## ordered In0.25Ga0.75As (Amm2), (001)-plane biaxial strain: +3%
GFN1-xTB (tight binding) results
energy relative to the unstrained structure: 9.584 meV per atom
average in-plane normal stress (+ tensile, − compressive): 2.041 GPa

## Mo3Nb2VS12, two-dimensional crystal, -1.5% in-plane biaxial strain
MACE-MPA-0 (machine-learned potential) results
energy relative to the unstrained structure: 7.365 meV per atom
avg. in-plane σ2D (tension > 0): -2.692 N/m

## C54 RuAl2, +2% strain along [100], no Poisson relaxation
PET-MAD-S 1.6 (machine-learned potential) results
energy relative to the unstrained structure: 5.473 meV per atom
uniaxial stress (tension positive): 6.246 GPa

## Fe (Im-3m), (001)-plane biaxial strain: -0.8%
EAM (force field) results
energy relative to the unstrained structure: 1.007 meV per atom
average in-plane normal stress (+ tensile, − compressive): -1.731 GPa

## Fe3Ni2 (C2/m), uniaxially strained by -1.5% along [001]
SevenNet-0 (machine-learned potential) results
energy relative to the unstrained structure: 1.821 meV per atom
uniaxial stress (tension positive): -3.509 GPa

## ScAl2N3 (P63mc), +3.38% [1-100]/[11-20] shear strain
MACE-MPA-0 (machine-learned potential) results
energy relative to the unstrained structure: 3.896 meV per atom
tangential stress: 3.095 GPa

## SiGe (Pmma), -1% biaxial strain in the (100) plane
rSCAN results
energy relative to the unstrained structure: 2.747 meV per atom
average in-plane normal stress (+ tensile, − compressive): -2.053 GPa

## Pt4SiGe3 (Pm), +1% biaxial strain in the (010) plane
MACE-MPA-0 (machine-learned potential) results
energy relative to the unstrained structure: 1.583 meV per atom
average in-plane normal stress (+ tensile, − compressive): 1.530 GPa